cubic lanthanum stannate (Fd-3m, cubic), temperature: 300 / Boltzmann equation in PET-MAD, on a structure that the potential relaxed and DFT didn't / share of the lattice thermal conductivity that is tunnelling between modes at 300 K by the Boltzmann equation in a learned potential: 7.42 % / share of the heat-carrying phonons' scattering that is by four-phonon collisions at 300 K by the Boltzmann equation in a learned potential: 6.1 % / free path beyond which half of the heat is carried at 300 K by the Boltzmann equation in a learned potential: 64.3 nm / lattice thermal conductivity along a at 300 K by the Boltzmann equation in a learned potential: 6.20 W/(m K) / lattice thermal conductivity along b at 300 K by the Boltzmann equation in a learned potential: 6.20 W/(m K) / lattice thermal conductivity along c at 300 K by the Boltzmann equation in a learned potential: 6.20 W/(m K)
hexagonal CaMgMo3O8 (P63mc, hexagonal), temperature: 300 / Boltzmann equation in PET-MAD, on a structure that the potential relaxed and DFT didn't / share of the lattice thermal conductivity that is tunnelling between modes at 300 K by the Boltzmann equation in a learned potential: 4.00 % / share of the heat-carrying phonons' scattering that is by four-phonon collisions at 300 K by the Boltzmann equation in a learned potential: 3.0 % / free path beyond which half of the heat is carried at 300 K by the Boltzmann equation in a learned potential: 48.4 nm / lattice thermal conductivity along a at 300 K by the Boltzmann equation in a learned potential: 10.04 W/(m K) / lattice thermal conductivity along b at 300 K by the Boltzmann equation in a learned potential: 10.04 W/(m K) / lattice thermal conductivity along c at 300 K by the Boltzmann equation in a learned potential: 3.20 W/(m K)
monoclinic AgCs2In3Te6 (C2/c, monoclinic), temperature: 300 / Boltzmann equation in PET-MAD, on a structure that the potential relaxed and DFT didn't / share of the lattice thermal conductivity that is tunnelling between modes at 300 K by the Boltzmann equation in a learned potential: 45.88 % / share of the heat-carrying phonons' scattering that is by four-phonon collisions at 300 K by the Boltzmann equation in a learned potential: 16.8 % / free path beyond which half of the heat is carried at 300 K by the Boltzmann equation in a learned potential: 24.0 nm / lattice thermal conductivity along a at 300 K by the Boltzmann equation in a learned potential: 0.30 W/(m K) / lattice thermal conductivity along b at 300 K by the Boltzmann equation in a learned potential: 0.31 W/(m K) / lattice thermal conductivity along c at 300 K by the Boltzmann equation in a learned potential: 0.20 W/(m K)
orthorhombic Cs2SnTe4 (Pnma, orthorhombic), temperature: 300 / Boltzmann equation in PET-MAD, on a structure that the potential relaxed and DFT didn't / share of the lattice thermal conductivity that is tunnelling between modes at 300 K by the Boltzmann equation in a learned potential: 30.00 % / share of the heat-carrying phonons' scattering that is by four-phonon collisions at 300 K by the Boltzmann equation in a learned potential: 14.0 % / free path beyond which half of the heat is carried at 300 K by the Boltzmann equation in a learned potential: 6.6 nm / lattice thermal conductivity along a at 300 K by the Boltzmann equation in a learned potential: 0.23 W/(m K) / lattice thermal conductivity along b at 300 K by the Boltzmann equation in a learned potential: 0.40 W/(m K) / lattice thermal conductivity along c at 300 K by the Boltzmann equation in a learned potential: 0.25 W/(m K)
rhombohedral CuO2Y (R-3m, rhombohedral), temperature: 300 / Boltzmann equation in PET-MAD, on a structure that the potential relaxed and DFT didn't / share of the lattice thermal conductivity that is tunnelling between modes at 300 K by the Boltzmann equation in a learned potential: 0.51 % / share of the heat-carrying phonons' scattering that is by four-phonon collisions at 300 K by the Boltzmann equation in a learned potential: 15.2 % / free path beyond which half of the heat is carried at 300 K by the Boltzmann equation in a learned potential: 166.3 nm / lattice thermal conductivity along a at 300 K by the Boltzmann equation in a learned potential: 19.69 W/(m K) / lattice thermal conductivity along b at 300 K by the Boltzmann equation in a learned potential: 19.69 W/(m K) / lattice thermal conductivity along c at 300 K by the Boltzmann equation in a learned potential: 25.82 W/(m K)
Ti5Ni4CuGaGe4 (I-4), temperature: 300 / Boltzmann equation in PET-MAD, on a structure that the potential relaxed and DFT didn't / share of the lattice thermal conductivity that is tunnelling between modes at 300 K by the Boltzmann equation in a learned potential: 2.25 % / share of the heat-carrying phonons' scattering that is by four-phonon collisions at 300 K by the Boltzmann equation in a learned potential: 3.4 % / free path beyond which half of the heat is carried at 300 K by the Boltzmann equation in a learned potential: 55.6 nm / lattice thermal conductivity along a at 300 K by the Boltzmann equation in a learned potential: 14.39 W/(m K) / lattice thermal conductivity along b at 300 K by the Boltzmann equation in a learned potential: 14.39 W/(m K) / lattice thermal conductivity along c at 300 K by the Boltzmann equation in a learned potential: 15.31 W/(m K)
rhombohedral Be2C4HfW2 (R-3m, rhombohedral), temperature: 300 / Boltzmann equation in PET-MAD, on a structure that the potential relaxed and DFT didn't / share of the lattice thermal conductivity that is tunnelling between modes at 300 K by the Boltzmann equation in a learned potential: 0.29 % / share of the heat-carrying phonons' scattering that is by four-phonon collisions at 300 K by the Boltzmann equation in a learned potential: 12.7 % / free path beyond which half of the heat is carried at 300 K by the Boltzmann equation in a learned potential: 95.4 nm / lattice thermal conductivity along a at 300 K by the Boltzmann equation in a learned potential: 48.08 W/(m K) / lattice thermal conductivity along b at 300 K by the Boltzmann equation in a learned potential: 48.08 W/(m K) / lattice thermal conductivity along c at 300 K by the Boltzmann equation in a learned potential: 16.17 W/(m K)
rhombohedral EuS6Ta2W (R32, rhombohedral), temperature: 300 / Boltzmann equation in PET-OMat, on a structure that the potential relaxed and DFT didn't / share of the lattice thermal conductivity that is tunnelling between modes at 300 K by the Boltzmann equation in a learned potential: 0.65 % / share of the heat-carrying phonons' scattering that is by four-phonon collisions at 300 K by the Boltzmann equation in a learned potential: 8.8 % / free path beyond which half of the heat is carried at 300 K by the Boltzmann equation in a learned potential: 60.0 nm / lattice thermal conductivity along a at 300 K by the Boltzmann equation in a learned potential: 11.92 W/(m K) / lattice thermal conductivity along b at 300 K by the Boltzmann equation in a learned potential: 11.92 W/(m K) / lattice thermal conductivity along c at 300 K by the Boltzmann equation in a learned potential: 3.85 W/(m K)
SnO2 (P42/mnm), temperature: 300 / Boltzmann equation in PET-MAD, on a structure that the potential relaxed and DFT didn't / share of the lattice thermal conductivity that is tunnelling between modes at 300 K by the Boltzmann equation in a learned potential: 0.38 % / share of the heat-carrying phonons' scattering that is by four-phonon collisions at 300 K by the Boltzmann equation in a learned potential: 4.5 % / free path beyond which half of the heat is carried at 300 K by the Boltzmann equation in a learned potential: 67.6 nm / lattice thermal conductivity along a at 300 K by the Boltzmann equation in a learned potential: 37.39 W/(m K) / lattice thermal conductivity along b at 300 K by the Boltzmann equation in a learned potential: 37.39 W/(m K) / lattice thermal conductivity along c at 300 K by the Boltzmann equation in a learned potential: 59.56 W/(m K) [experimental value: thermal conductivity = 55 W/(m K) (rutile, in the basal plane), thermal conductivity = 51.4 W/(m K) (tetragonal, single crystal, along c, 298 K, laser flash)]
monoclinic AgAuNa2O4 (P2/m, monoclinic), temperature: 300 / Boltzmann equation in PET-MAD, on a structure that the potential relaxed and DFT didn't / share of the lattice thermal conductivity that is tunnelling between modes at 300 K by the Boltzmann equation in a learned potential: 2.25 % / share of the heat-carrying phonons' scattering that is by four-phonon collisions at 300 K by the Boltzmann equation in a learned potential: 10.6 % / free path beyond which half of the heat is carried at 300 K by the Boltzmann equation in a learned potential: 30.0 nm / lattice thermal conductivity along a at 300 K by the Boltzmann equation in a learned potential: 2.84 W/(m K) / lattice thermal conductivity along b at 300 K by the Boltzmann equation in a learned potential: 32.61 W/(m K) / lattice thermal conductivity along c at 300 K by the Boltzmann equation in a learned potential: 4.49 W/(m K)
MnVF4 (Pnma), temperature: 300 / Boltzmann equation in PET-OMat, on a structure that the potential relaxed and DFT didn't / share of the lattice thermal conductivity that is tunnelling between modes at 300 K by the Boltzmann equation in a learned potential: 8.00 % / share of the heat-carrying phonons' scattering that is by four-phonon collisions at 300 K by the Boltzmann equation in a learned potential: 11.0 % / free path beyond which half of the heat is carried at 300 K by the Boltzmann equation in a learned potential: 16.5 nm / lattice thermal conductivity along a at 300 K by the Boltzmann equation in a learned potential: 3.79 W/(m K) / lattice thermal conductivity along b at 300 K by the Boltzmann equation in a learned potential: 3.87 W/(m K) / lattice thermal conductivity along c at 300 K by the Boltzmann equation in a learned potential: 11.48 W/(m K)
monoclinic Cs2SnTe4Zn (C2/c, monoclinic), temperature: 300 / Boltzmann equation in PET-MAD, on a structure that the potential relaxed and DFT didn't / share of the lattice thermal conductivity that is tunnelling between modes at 300 K by the Boltzmann equation in a learned potential: 41.00 % / share of the heat-carrying phonons' scattering that is by four-phonon collisions at 300 K by the Boltzmann equation in a learned potential: 14.0 % / free path beyond which half of the heat is carried at 300 K by the Boltzmann equation in a learned potential: 12.8 nm / lattice thermal conductivity along a at 300 K by the Boltzmann equation in a learned potential: 0.30 W/(m K) / lattice thermal conductivity along b at 300 K by the Boltzmann equation in a learned potential: 0.30 W/(m K) / lattice thermal conductivity along c at 300 K by the Boltzmann equation in a learned potential: 0.18 W/(m K)
rhombohedral B2BaO6V (R-3, rhombohedral), temperature: 300 / Boltzmann equation in PET-OMat, on a structure that the potential relaxed and DFT didn't / share of the lattice thermal conductivity that is tunnelling between modes at 300 K by the Boltzmann equation in a learned potential: 19.66 % / share of the heat-carrying phonons' scattering that is by four-phonon collisions at 300 K by the Boltzmann equation in a learned potential: 17.1 % / free path beyond which half of the heat is carried at 300 K by the Boltzmann equation in a learned potential: 2.6 nm / lattice thermal conductivity along a at 300 K by the Boltzmann equation in a learned potential: 2.81 W/(m K) / lattice thermal conductivity along b at 300 K by the Boltzmann equation in a learned potential: 2.81 W/(m K) / lattice thermal conductivity along c at 300 K by the Boltzmann equation in a learned potential: 1.45 W/(m K)
hexagonal barium nickelate (P63/mmc, hexagonal), temperature: 300 / Boltzmann equation in PET-MAD, on a structure that the potential relaxed and DFT didn't / share of the lattice thermal conductivity that is tunnelling between modes at 300 K by the Boltzmann equation in a learned potential: 0.69 % / share of the heat-carrying phonons' scattering that is by four-phonon collisions at 300 K by the Boltzmann equation in a learned potential: 12.4 % / free path beyond which half of the heat is carried at 300 K by the Boltzmann equation in a learned potential: 28.1 nm / lattice thermal conductivity along a at 300 K by the Boltzmann equation in a learned potential: 3.35 W/(m K) / lattice thermal conductivity along b at 300 K by the Boltzmann equation in a learned potential: 3.35 W/(m K) / lattice thermal conductivity along c at 300 K by the Boltzmann equation in a learned potential: 47.41 W/(m K)
cubic dicalcium germanide (Fm-3m, cubic), temperature: 300 / Boltzmann equation in PET-MAD, on a structure that the potential relaxed and DFT didn't / share of the lattice thermal conductivity that is tunnelling between modes at 300 K by the Boltzmann equation in a learned potential: 4.95 % / share of the heat-carrying phonons' scattering that is by four-phonon collisions at 300 K by the Boltzmann equation in a learned potential: 11.3 % / free path beyond which half of the heat is carried at 300 K by the Boltzmann equation in a learned potential: 11.5 nm / lattice thermal conductivity along a at 300 K by the Boltzmann equation in a learned potential: 5.61 W/(m K) / lattice thermal conductivity along b at 300 K by the Boltzmann equation in a learned potential: 5.61 W/(m K) / lattice thermal conductivity along c at 300 K by the Boltzmann equation in a learned potential: 5.61 W/(m K)
Ba4Al6O12Te (I-43m), temperature: 300 / Boltzmann equation in PET-MAD, on a structure that the potential relaxed and DFT didn't / share of the lattice thermal conductivity that is tunnelling between modes at 300 K by the Boltzmann equation in a learned potential: 12.93 % / share of the heat-carrying phonons' scattering that is by four-phonon collisions at 300 K by the Boltzmann equation in a learned potential: 5.7 % / free path beyond which half of the heat is carried at 300 K by the Boltzmann equation in a learned potential: 11.5 nm / lattice thermal conductivity along a at 300 K by the Boltzmann equation in a learned potential: 3.38 W/(m K) / lattice thermal conductivity along b at 300 K by the Boltzmann equation in a learned potential: 3.38 W/(m K) / lattice thermal conductivity along c at 300 K by the Boltzmann equation in a learned potential: 3.38 W/(m K)